DFT results

tetragonal RhNiTi4 (P4/mmm, no. 123) was studied in r²SCAN, where its bulk modulus B0 equals 162 GPa.
Within r²SCAN, rhombohedral Mo6YbS8 (R-3, no. 148) is found to have a bulk modulus B0 of 76 GPa.
Within r²SCAN, orthorhombic SnZnCo (Cmcm, no. 63) is found to have a bulk modulus B0 of 111 GPa.
Within r2SCAN+rVV10, rhombohedral SnHfO3 (R-3, no. 148) is found to have a bulk modulus B0 of 41 GPa.
rhombohedral Sn3S4 (R-3m, no. 166) was studied in r2SCAN+rVV10, where its bulk modulus B0 equals 42 GPa.
Within r²SCAN, orthorhombic SnPd3Ca3 (Cmcm, no. 63) is found to have a bulk modulus B0 of 60 GPa.
monoclinic ZnTi2Zr2 (C2/c, no. 15) was studied in r²SCAN, where its bulk modulus B0 equals 96 GPa.
Within r2SCAN+rVV10, tetragonal AgRb5O2S (P4/mmm, no. 123) is found to have a bulk modulus B0 of 26 GPa.
cubic GaGd3O (Pm-3m, no. 221) was studied in r²SCAN, where its bulk modulus B0 equals 86 GPa.
Within r²SCAN, Ca2Pt2Cu (Immm) is found to have a bulk modulus B0 of 92 GPa.
Within r²SCAN, monoclinic BiLuO4 (P2/c, no. 13) is found to have a bulk modulus B0 of 148 GPa.
Within r²SCAN, orthorhombic Al2Au6Ag (Amm2, no. 38) is found to have a bulk modulus B0 of 97 GPa.
triclinic C14H12F12I2N2 (P-1, no. 2) was studied in r2SCAN+rVV10, where its bulk modulus B0 equals 13 GPa.
La2GeS5 (P21/c) was studied in r2SCAN+rVV10, where its bulk modulus B0 equals 60 GPa.
Y5ScAu6 (Immm) was studied in r²SCAN, where its bulk modulus B0 equals 96 GPa.
OsBr4 (Pbca) was studied in r2SCAN+rVV10, where its bulk modulus B0 equals 17 GPa.
Within r²SCAN, MnCo2Zn (P4/mmm) is found to have a bulk modulus B0 of 145 GPa.
triclinic C12H10Cl2HgN4 (P-1, no. 2) was studied in r2SCAN+rVV10, where its bulk modulus B0 equals 14 GPa.
MnPd2Pt9 (P4/mmm) was studied in r²SCAN, where its bulk modulus B0 equals 241 GPa.
orthorhombic Au2Se3O10 (Cmc21, no. 36) was studied in r2SCAN+rVV10, where its bulk modulus B0 equals 43 GPa.
VCrC (Fdd2) was studied in r²SCAN, where its bulk modulus B0 equals 185 GPa.
Within r²SCAN, orthorhombic AuBaGe2 (Cmcm, no. 63) is found to have a bulk modulus B0 of 62 GPa.
Within r2SCAN+U, monoclinic CrLaF7 (P21/c, no. 14) is found to have a bulk modulus B0 of 40 GPa.
Within r²SCAN, rhombohedral Cs2SrSe2O6 (R-3m, no. 166) is found to have a bulk modulus B0 of 35 GPa.
Within r²SCAN, tetragonal Na2KBN2 (I4/mmm, no. 139) is found to have a bulk modulus B0 of 48 GPa.
monoclinic Re2SbO6 (C2/c, no. 15) was studied in r²SCAN, where its bulk modulus B0 equals 162 GPa.
Within r²SCAN, HfZrPt6 (P63/mmc) is found to have a bulk modulus B0 of 246 GPa.
Within r²SCAN, rhombohedral Ga7Ag2La3 (R-3m, no. 166) is found to have a bulk modulus B0 of 78 GPa.
rhombohedral Nb3HfO6 (R-3, no. 148) was studied in r²SCAN, where its bulk modulus B0 equals 152 GPa.
Ca2Ni3CuSi4 (P-4m2) was studied in r²SCAN, where its bulk modulus B0 equals 117 GPa.
tetragonal Au3CaGe (P4/nmm, no. 129) was studied in r²SCAN, where its bulk modulus B0 equals 86 GPa.
Within r²SCAN, VFe2Al5 (I4/mmm) is found to have a bulk modulus B0 of 134 GPa.